DFT results

MgBiSrBaO6 [F-43m] by r2SCAN => bare conduction-electron plasma energy E_p 1.53 eV, lowest plasmon energy ħω_pl 1.32 eV, photon-energy span of the clear window above the plasmon 1.94 eV, solar absorptance α_s (opaque) 80 %, T_lum (film thickness 10 nm) 97 %, average imaginary part of the interband relative permittivity (800–2500 nm) 2.6
CsNa2CuO2 [I4/mmm] by r2SCAN => shear elastic modulus 8.7 GPa, tensile modulus 24.4 GPa, Poisson's ratio ν 0.40, mass per unit volume 4.30 g/cm³, bulk modulus B 41.6 GPa, universal anisotropy factor A_U 15
V6MnNi [Pm-3] by r2SCAN => V 3d orbital occupancy per atom 4.0, vanadium 3d band centre (filled states only, Fermi level at zero) -1.66 eV, Mn 3d orbital occupancy per atom 5.8, manganese 3d band centre (filled states only, Fermi level at zero) -2.20 eV, Ni 3d orbital occupancy per atom 8.7, nickel 3d band centre (filled states only, Fermi level at zero) -2.62 eV
MnTlSbS3 [P21/m] by r2SCAN+rVV10 => electron effective mass along b 0.24 m_0, CB effective mass m_e* at 6° from the a* direction 1.4 m_0, conduction-band effective mass at 6° from the c axis 5.3 m_0
GeSiSe3 [C2/m] by r2SCAN+rVV10 => Pugh's ratio B/G 1.56, longitudinal elastic wave velocity (v_l) 3.26 km s⁻¹, transverse speed of sound 1.92 km s⁻¹, Debye sound velocity v_D 2.12 km s⁻¹, Debye temperature T_D 215 K, theoretical minimum κ_L 0.46 W/(m·K)
Ba3La2C5O15F2 [C2/m] by r2SCAN => shear elastic modulus 33.3 GPa, tensile modulus 86.6 GPa, Poisson's ratio ν 0.30, mass per unit volume 4.70 g/cm³, bulk modulus B 71.5 GPa, universal anisotropy factor A_U 0.76
ZrCuTlF7 [Cmcm] by HSE06 => calculated bandgap energy 4.2 eV
Cs2NpSe2Br2 [I4/mmm] by r2SCAN+rVV10 => minimum neptunium–selenium bond distance d_min 2.75 Å, minimum neptunium–bromine bond distance d_min 2.89 Å, minimum cesium–bromine bond distance d_min 3.62 Å